[r2SCAN+D3(BJ)] Pt2S10Sn3 (C2/m, #12), sheet, 2 layers: energy of cleavage = 0.33 J m-2
[PET-OMAD-S+D3(BJ) (machine-learned potential)] ZnB2C8N8 (zinc tetracyanoborate) (P-3m1, #164), sheet, 2 layers: energy of cleavage = 0.36 J m-2
[r2SCAN+D3(BJ)] CuAs2Se (P3m1), sheet, 1 layer: energy of cleavage = 0.82 J m-2
[r2SCAN+D3(BJ)] Hf3S2Se8Ti2 (C2/m, #12), sheet, 1 layer: energy of cleavage = 0.36 J m-2